Computed values

1. diamond cubic silicon, N(Si)–Oᵢ center, charge 0, spin 1/2, about C1 symmetry, nucleus: Si with 4 Si at 2.35 to 2.36 Å, 3.74 Å from the atom with the most spin: r²SCAN on HSE06 geometries (remark: the isotropic part lacks core polarization) ²⁹Si Fermi contact term -35.2 MHz, anisotropic part b of the silicon-29 hyperfine interaction (where A∥ = a + 2b) -4.14 MHz